Calculated properties

K1 O2 Sc1 (P63/mmc) was studied in r2SCAN+D3(BJ)-ATM, where its lowest optical phonon at the zone centre (negative if imaginary) equals 78.68 cm⁻¹, its mean electronic relative permittivity equals 3.618, its long-wavelength refractive index (mean over directions) equals 1.902 and its birefringence (extraordinary less ordinary index) equals -0.162. Within r²SCAN, Be1 S4 Zn3 (P-43m) (remark: doubtful: two programs disagree under PBEsol) is found to have a lowest optical phonon at the zone centre (negative if imaginary) of 97.16 cm⁻¹. Within GFN1-xTB (tight binding), C1 Ge4 Si1 (P3m1) (+0.75% uniaxial deformation along [1-100]) is found to have a lowest optical phonon at the zone centre (negative if imaginary) of 47.55 cm⁻¹. Within PET-MAD-S 1.6 (machine-learned potential), Al1 Zn2 (Cmmm) is found to have a lowest optical phonon at the zone centre (negative if imaginary) of 93.95 cm⁻¹. Within rVV10, Hf1 Pb1 S3 Te1 (P3m1) is found to have a lowest optical phonon at the zone centre (negative if imaginary) of 11.87 cm⁻¹. Bi1 Br2 La1 O2 (P4mm) was studied in PET-OMAD-S (machine-learned potential) (remark: doubtful: it relaxed to a cell whose proportions differ from the given one's by over 8%), where its lowest optical phonon at the zone centre (negative if imaginary) equals 50.40 cm⁻¹, its mean lattice thermal conductivity at 300 K equals 2.861 W/(m K), its lattice thermal conductivity across the c axis at 300 K equals 4.034 W/(m K), its lattice thermal conductivity along the c axis at 300 K equals 0.515 W/(m K) and its mean lattice thermal conductivity at 300 K with a single isotope of each element equals 2.871 W/(m K). Within HISS, Ta2CuRuNi2Ga2 (C222) is found to have a lowest optical phonon at the zone centre (negative if imaginary) of 51.92 cm⁻¹. Within PBEsol, Cs2SeF4Cl2 (I4/m) is found to have a lowest optical phonon at the zone centre (negative if imaginary) of 17.99 cm⁻¹, a mean electronic relative permittivity of 2.460, a long-wavelength refractive index (mean over directions) of 1.569 and a birefringence (extraordinary less ordinary index) of 0.159. Al1 Hf2 Pt2 Sb1 (I-42d) was studied in PET-OMAD-S (machine-learned potential), where its lowest optical phonon at the zone centre (negative if imaginary) equals 94.49 cm⁻¹, its mean lattice thermal conductivity at 300 K equals 13.52 W/(m K), its lattice thermal conductivity across the c axis at 300 K equals 14.13 W/(m K), its lattice thermal conductivity along the c axis at 300 K equals 12.29 W/(m K) and its mean lattice thermal conductivity at 300 K with a single isotope of each element equals 13.63 W/(m K). BaIrCuZn (R3m) was studied in HSE06, where its lowest optical phonon at the zone centre (negative if imaginary) equals 46.14 cm⁻¹. Within PET-OMat-S (machine-learned potential), Ni1 Pd8 Ru1 V2 (C2/m) (+1.6% uniaxial deformation along [010]) is found to have a lowest optical phonon at the zone centre (negative if imaginary) of -65.37 cm⁻¹. Al2 As1 P1 (P3m1) (+2.4% (0001) biaxial strain) was studied in PBEsol, where its lowest optical phonon at the zone centre (negative if imaginary) equals 84.43 cm⁻¹, its mean lattice thermal conductivity at 300 K equals 42.82 W/(m K), its lattice thermal conductivity across the c axis at 300 K equals 48.15 W/(m K), its lattice thermal conductivity along the c axis at 300 K equals 32.16 W/(m K) and its mean lattice thermal conductivity at 300 K with a single isotope of each element equals 42.82 W/(m K).